When Co₂GeSi (#4) is calculated with SevenNet-l3i5 (machine-learned potential), the V/N is 11.7 Å3/atom.